DFT results

a-(SnO2)0.57(SiO2)0.29(WO3)0.14 was studied in r2SCAN+rVV10 (remark: a learned potential made the glass), where its harmonic lattice specific heat CV at 500 K equals 0.492 J/g·K and its harmonic lattice specific heat CV at 600 K equals 0.514 J/g·K.
Within r2SCAN+rVV10, amorphous Zn60Si20W20 oxide (remark: a learned potential made the glass) is found to have a harmonic lattice specific heat CV at 100 K of 0.206 J/g·K, a harmonic lattice specific heat CV at 150 K of 0.291 J/g·K, a harmonic lattice specific heat CV at 200 K of 0.354 J/g·K, a harmonic lattice specific heat CV at 250 K of 0.403 J/g·K, a harmonic lattice specific heat CV at room temperature of 0.440 J/g·K and a harmonic lattice specific heat CV at 400 K of 0.493 J/g·K.
a-(ZrO2)0.742(Al2O3)0.124(TiO2)0.135 was studied in r2SCAN+rVV10 (remark: a learned potential made the glass), where its harmonic lattice specific heat CV at 100 K equals 0.183 J/g·K, its harmonic lattice specific heat CV at 150 K equals 0.299 J/g·K, its harmonic lattice specific heat CV at 200 K equals 0.393 J/g·K, its harmonic lattice specific heat CV at 250 K equals 0.464 J/g·K, its harmonic lattice specific heat CV at room temperature equals 0.516 J/g·K and its harmonic lattice specific heat CV at 400 K equals 0.583 J/g·K.
Within r2SCAN+rVV10, a-(HfO2)0.697(Ta2O5)0.124(SiO2)0.18 (remark: a learned potential made the glass) is found to have a harmonic lattice specific heat CV at 100 K of 0.125 J/g·K, a harmonic lattice specific heat CV at 150 K of 0.185 J/g·K, a harmonic lattice specific heat CV at 200 K of 0.233 J/g·K, a harmonic lattice specific heat CV at 250 K of 0.270 J/g·K, a harmonic lattice specific heat CV at room temperature of 0.298 J/g·K and a harmonic lattice specific heat CV at 400 K of 0.336 J/g·K.
a-Ge25Sb14Te6Se55 (at.%) was studied in r2SCAN+rVV10 (remark: a learned potential made the glass), where its harmonic lattice specific heat CV at 500 K equals 0.284 J/g·K and its harmonic lattice specific heat CV at 600 K equals 0.286 J/g·K.
Within r2SCAN+rVV10, amorphous Al76Hf15Si9 oxide (remark: a learned potential made the glass) is found to have a harmonic lattice specific heat CV at 500 K of 0.721 J/g·K and a harmonic lattice specific heat CV at 600 K of 0.759 J/g·K.
a-(SnO2)0.656(GeO2)0.269(In2O3)0.075 was studied in r2SCAN+rVV10 (remark: a learned potential made the glass), where its harmonic lattice specific heat CV at 500 K equals 0.470 J/g·K and its harmonic lattice specific heat CV at 600 K equals 0.487 J/g·K.
a-Si0.89Al0.11O1.08N0.58 was studied in r2SCAN+rVV10 (remark: a learned potential made the glass), where its harmonic lattice specific heat CV at 100 K equals 0.213 J/g·K, its harmonic lattice specific heat CV at 150 K equals 0.367 J/g·K, its harmonic lattice specific heat CV at 200 K equals 0.502 J/g·K, its harmonic lattice specific heat CV at 250 K equals 0.619 J/g·K, its harmonic lattice specific heat CV at room temperature equals 0.718 J/g·K and its harmonic lattice specific heat CV at 400 K equals 0.868 J/g·K.
a-Ge29S71 (at.%) was studied in r2SCAN+rVV10 (remark: a learned potential made the glass), where its harmonic lattice specific heat CV at 500 K equals 0.541 J/g·K and its harmonic lattice specific heat CV at 600 K equals 0.549 J/g·K.
Within DFT (r2SCAN), amorphous W76Zn24 (remark: a learned potential made the glass; some cells are partly ordered) is found to have a harmonic lattice specific heat CV at 500 K of 0.158 J/g·K and a harmonic lattice specific heat CV at 600 K of 0.158 J/g·K.
Within r2SCAN+rVV10, a-(Al2O3)0.5(Nb2O5)0.5 (remark: a learned potential made the glass) is found to have a harmonic lattice specific heat CV at 100 K of 0.207 J/g·K, a harmonic lattice specific heat CV at 150 K of 0.328 J/g·K, a harmonic lattice specific heat CV at 200 K of 0.427 J/g·K, a harmonic lattice specific heat CV at 250 K of 0.505 J/g·K, a harmonic lattice specific heat CV at room temperature of 0.566 J/g·K and a harmonic lattice specific heat CV at 400 K of 0.648 J/g·K.
Within r2SCAN+rVV10, amorphous Hf70La30 oxynitride with 50% N (remark: a learned potential made the glass) is found to have a harmonic lattice specific heat CV at 100 K of 0.122 J/g·K, a harmonic lattice specific heat CV at 150 K of 0.172 J/g·K, a harmonic lattice specific heat CV at 200 K of 0.210 J/g·K, a harmonic lattice specific heat CV at 250 K of 0.237 J/g·K, a harmonic lattice specific heat CV at room temperature of 0.257 J/g·K and a harmonic lattice specific heat CV at 400 K of 0.283 J/g·K.
Within r2SCAN+rVV10, a-Ga15Ge9As20Te56 (at.%) (remark: a learned potential made the glass) is found to have a harmonic lattice specific heat CV at 500 K of 0.238 J/g·K and a harmonic lattice specific heat CV at 600 K of 0.239 J/g·K.
Within r2SCAN+rVV10, a-La0.46Hf0.38Si0.16O1.62N0.1 (remark: a learned potential made the glass) is found to have a harmonic lattice specific heat CV at 500 K of 0.371 J/g·K and a harmonic lattice specific heat CV at 600 K of 0.383 J/g·K.
Within r2SCAN+rVV10, a-SiO2–MgO–P2O5 (86.6 mol% SiO2, 10.3 mol% MgO, 3.1 mol% P2O5) (remark: a learned potential made the glass) is found to have a harmonic lattice specific heat CV at 100 K of 0.264 J/g·K, a harmonic lattice specific heat CV at 150 K of 0.417 J/g·K, a harmonic lattice specific heat CV at 200 K of 0.546 J/g·K, a harmonic lattice specific heat CV at 250 K of 0.654 J/g·K, a harmonic lattice specific heat CV at room temperature of 0.744 J/g·K and a harmonic lattice specific heat CV at 400 K of 0.882 J/g·K.
a-B74N26 (at.%, ρ = 3.061 g/cm³) was studied in r2SCAN+rVV10 (remark: a learned potential made the glass; the glass is under strong stress), where its harmonic lattice specific heat CV at 500 K equals 1.45 J/g·K and its harmonic lattice specific heat CV at 600 K equals 1.62 J/g·K.
amorphous Al46Lu38Hf16 oxide was studied in r2SCAN+rVV10 (remark: a learned potential made the glass), where its harmonic lattice specific heat CV at 100 K equals 0.141 J/g·K, its harmonic lattice specific heat CV at 150 K equals 0.212 J/g·K, its harmonic lattice specific heat CV at 200 K equals 0.271 J/g·K, its harmonic lattice specific heat CV at 250 K equals 0.316 J/g·K, its harmonic lattice specific heat CV at room temperature equals 0.351 J/g·K and its harmonic lattice specific heat CV at 400 K equals 0.397 J/g·K.
Cu61Si39 metallic glass (at.%) was studied in DFT (r2SCAN) (remark: a learned potential made the glass; some cells are partly ordered), where its harmonic lattice specific heat CV at 100 K equals 0.279 J/g·K, its harmonic lattice specific heat CV at 150 K equals 0.366 J/g·K, its harmonic lattice specific heat CV at 200 K equals 0.413 J/g·K, its harmonic lattice specific heat CV at 250 K equals 0.440 J/g·K, its harmonic lattice specific heat CV at room temperature equals 0.457 J/g·K and its harmonic lattice specific heat CV at 400 K equals 0.475 J/g·K.
Within DFT (r2SCAN), amorphous Fe69B31 (remark: a learned potential made the glass) is found to have a harmonic lattice specific heat CV at 100 K of 0.225 J/g·K, a harmonic lattice specific heat CV at 150 K of 0.334 J/g·K, a harmonic lattice specific heat CV at 200 K of 0.407 J/g·K, a harmonic lattice specific heat CV at 250 K of 0.455 J/g·K, a harmonic lattice specific heat CV at room temperature of 0.488 J/g·K and a harmonic lattice specific heat CV at 400 K of 0.528 J/g·K.
an amorphous solid of 50.4% CaO, 27.3% Al2O3, 9.2% BaO, 2.2% Y2O3, 4.8% B2O3, 6.2% MgO by moles was studied in r2SCAN+rVV10 (remark: a learned potential made the glass), where its harmonic lattice specific heat CV at 100 K equals 0.265 J/g·K, its harmonic lattice specific heat CV at 150 K equals 0.407 J/g·K, its harmonic lattice specific heat CV at 200 K equals 0.517 J/g·K, its harmonic lattice specific heat CV at 250 K equals 0.601 J/g·K, its harmonic lattice specific heat CV at room temperature equals 0.665 J/g·K and its harmonic lattice specific heat CV at 400 K equals 0.751 J/g·K.
amorphous 40.7In2O3-51.9ZnO-7.4Al2O3 (mol%) was studied in r2SCAN+rVV10 (remark: a learned potential made the glass), where its harmonic lattice specific heat CV at 500 K equals 0.479 J/g·K and its harmonic lattice specific heat CV at 600 K equals 0.493 J/g·K.
Within DFT (r2SCAN), Fe57Co21Ta12Mo10 metallic glass (at.%) (remark: a learned potential made the glass) is found to have a harmonic lattice specific heat CV at 500 K of 0.320 J/g·K and a harmonic lattice specific heat CV at 600 K of 0.323 J/g·K.
amorphous Al81Si19 oxide was studied in r2SCAN+rVV10 (remark: a learned potential made the glass), where its harmonic lattice specific heat CV at 100 K equals 0.226 J/g·K, its harmonic lattice specific heat CV at 150 K equals 0.396 J/g·K, its harmonic lattice specific heat CV at 200 K equals 0.546 J/g·K, its harmonic lattice specific heat CV at 250 K equals 0.672 J/g·K, its harmonic lattice specific heat CV at room temperature equals 0.773 J/g·K and its harmonic lattice specific heat CV at 400 K equals 0.916 J/g·K.
Co84Ta4Zr4B8 metallic glass (at.%) was studied in DFT (r2SCAN) (remark: a learned potential made the glass), where its harmonic lattice specific heat CV at 100 K equals 0.213 J/g·K, its harmonic lattice specific heat CV at 150 K equals 0.288 J/g·K, its harmonic lattice specific heat CV at 200 K equals 0.329 J/g·K, its harmonic lattice specific heat CV at 250 K equals 0.352 J/g·K, its harmonic lattice specific heat CV at room temperature equals 0.367 J/g·K and its harmonic lattice specific heat CV at 400 K equals 0.383 J/g·K.
Within r2SCAN+rVV10, a-C40Si60 (ρ = 2.417 g/cm³) (remark: a learned potential made the glass) is found to have a harmonic lattice specific heat CV at 100 K of 0.209 J/g·K, a harmonic lattice specific heat CV at 150 K of 0.387 J/g·K, a harmonic lattice specific heat CV at 200 K of 0.540 J/g·K, a harmonic lattice specific heat CV at 250 K of 0.664 J/g·K, a harmonic lattice specific heat CV at room temperature of 0.760 J/g·K and a harmonic lattice specific heat CV at 400 K of 0.891 J/g·K.
Within r2SCAN+rVV10, a-Sb32Te50Se18 (at.%) (remark: a learned potential made the glass) is found to have a harmonic lattice specific heat CV at 100 K of 0.178 J/g·K, a harmonic lattice specific heat CV at 150 K of 0.195 J/g·K, a harmonic lattice specific heat CV at 200 K of 0.203 J/g·K, a harmonic lattice specific heat CV at 250 K of 0.206 J/g·K, a harmonic lattice specific heat CV at room temperature of 0.208 J/g·K and a harmonic lattice specific heat CV at 400 K of 0.210 J/g·K.
a-B0.35Si0.33Al0.32O0.87N0.53 was studied in r2SCAN+rVV10 (remark: a learned potential made the glass), where its harmonic lattice specific heat CV at 100 K equals 0.232 J/g·K, its harmonic lattice specific heat CV at 150 K equals 0.396 J/g·K, its harmonic lattice specific heat CV at 200 K equals 0.544 J/g·K, its harmonic lattice specific heat CV at 250 K equals 0.672 J/g·K, its harmonic lattice specific heat CV at room temperature equals 0.781 J/g·K and its harmonic lattice specific heat CV at 400 K equals 0.947 J/g·K.
Within r2SCAN+rVV10, a-SiO2–BaO (91 mol% SiO2, 9 mol% BaO) (remark: a learned potential made the glass) is found to have a harmonic lattice specific heat CV at 500 K of 0.839 J/g·K and a harmonic lattice specific heat CV at 600 K of 0.893 J/g·K.
Within r2SCAN+rVV10, amorphous Si70Ba20La10 oxynitride with 16% N (remark: a learned potential made the glass) is found to have a harmonic lattice specific heat CV at 100 K of 0.206 J/g·K, a harmonic lattice specific heat CV at 150 K of 0.300 J/g·K, a harmonic lattice specific heat CV at 200 K of 0.376 J/g·K, a harmonic lattice specific heat CV at 250 K of 0.439 J/g·K, a harmonic lattice specific heat CV at room temperature of 0.491 J/g·K and a harmonic lattice specific heat CV at 400 K of 0.568 J/g·K.
a-Nb2O5–Ta2O5 (83 mol% Nb2O5, 17 mol% Ta2O5) was studied in r2SCAN+rVV10 (remark: a learned potential made the glass), where its harmonic lattice specific heat CV at 100 K equals 0.186 J/g·K, its harmonic lattice specific heat CV at 150 K equals 0.277 J/g·K, its harmonic lattice specific heat CV at 200 K equals 0.347 J/g·K, its harmonic lattice specific heat CV at 250 K equals 0.399 J/g·K, its harmonic lattice specific heat CV at room temperature equals 0.438 J/g·K and its harmonic lattice specific heat CV at 400 K equals 0.489 J/g·K.
Within r2SCAN+rVV10, amorphous Hf77Al23 oxide (remark: a learned potential made the glass) is found to have a harmonic lattice specific heat CV at 500 K of 0.365 J/g·K and a harmonic lattice specific heat CV at 600 K of 0.378 J/g·K.
a-AlO0.64N0.57 was studied in r2SCAN+rVV10 (remark: a learned potential made the glass), where its harmonic lattice specific heat CV at 100 K equals 0.199 J/g·K, its harmonic lattice specific heat CV at 150 K equals 0.371 J/g·K, its harmonic lattice specific heat CV at 200 K equals 0.530 J/g·K, its harmonic lattice specific heat CV at 250 K equals 0.664 J/g·K, its harmonic lattice specific heat CV at room temperature equals 0.771 J/g·K and its harmonic lattice specific heat CV at 400 K equals 0.918 J/g·K.